Computed values

Compound	Case	Method	Remark	Result
MoOF2⁻ formation by gas-phase elimination of atomic F from MoOF3⁻	-	ωB97M-V//ωB97X-D3(BJ)	not checked against measurements	fragmentation energy at 0 K 5.26 eV
the reaction CH2C(O)CC(CH)O* → CH2C(O)CCO* + CH* on Ir(211)	-	harmonic transition-state theory on RPBE//rev-vdW-DF2	-	base-10 logarithm of the forward reaction rate constant in s⁻¹ at 200 °C 0.6; base-10 logarithm of the forward reaction rate constant in s⁻¹ at 300 °C 3.0; base-10 logarithm of the forward reaction rate constant in s⁻¹ at 400 °C 4.6; log₁₀(k_−1/s⁻¹), reverse step, per site with θ = 1 for each reacting adsorbate, T = 300 °C -0.4
an isolated pair of neutral Ge and Hg atoms	lowest electronic state found, spin-unrestricted	scalar-relativistic r²SCAN	-	⟨S²⟩(R = 2.4 Å) 2.01
clean Si(001)-(2×1) under +1.5% biaxial strain	reaction AsH3(g) → AsH2* + H* (dissociative adsorption) at the two atoms of one dimer (bare Si and bare Si), surface supercell of 2.44 nm²	r²SCAN+rVV10	-	length of the newly formed As-Si bond in the product 2.38 Å; length of the newly formed H-Si bond in the product 1.49 Å
face-centered cubic cobalt	substitutional sulfur	PBEsol	-	solute local moment 0.1 Bohr magnetons; total magnetization change on defect formation -2.5 Bohr magnetons
amorphous InGaZnO4	O atom (bonded to 1 In and 2 Ga; 2.89 Å from the defect) at an O vacancy (charge +2; the missing O was bonded to 2 In and 1 Ga; nearest metals In at 2.3 Å, Ga at 2.9 Å, In at 3.0 Å, Ga at 3.7 Å and Ga at 3.8 Å)	LAK on r²SCAN geometries	such values missed their lab check; a learned potential made the glass	C_Q (e²qQ/h) of ¹⁷O 4.33 MHz
SiClI2(ads) on the mixed Si–Ti termination of C54-TiSi2(131) (unit cell edges a < b < c)	-	RPBE//rev-vdW-DF2	the same calculation in rev-vdW-DF2 missed its lab check; some starts fell apart, so it may be short-lived	formation energy relative to HCl(g), SiH4(g), HI(g) and H2(g) -3.33 eV
unsupported 3-cation-layer (001) slab cleaved from ferroelectric o-Hf0.5Zr0.5O2 (Pca21)	c-axis polarization, plane-by-plane Hf/Zr alternation, 1 extra F⁻ on the + surface and as many F in place of O on the − surface per 26 Å² cell	r²SCAN on r²SCAN+rVV10 geometries	not checked against measurements	surface energy σ (mean of both faces, relative to the crystal and free HF and H2O at 0 K) 1.0 J/m²; energy with respect to the bulk monoclinic (P21/c) phase and isolated HF and H2O molecules at 0 K 631.6 meV per cation; bulk energy of the parent phase with respect to monoclinic P21/c bulk 55.3 meV per cation; energy change relative to the clean slab per surface charge pair added, with HF uptake and H2O release (negative if favourable) -4.133 eV; E_vac(P+ face) − E_vac(P− face) -1.34 eV